Calculated properties

PBE gives ScInN2 (R-3m) (-0.5% biaxial strain in the (0001) plane) (remark: without LO-TO splitting) a highest zone-center phonon frequency of 600 cm-1.